DFT results

Ga5Al3N4P4 (Pm), neutral N vacancy (site 2 of 4), 32-atom cell, from the pure elements by r²SCAN => E<sub>f</sub> 2.72 eV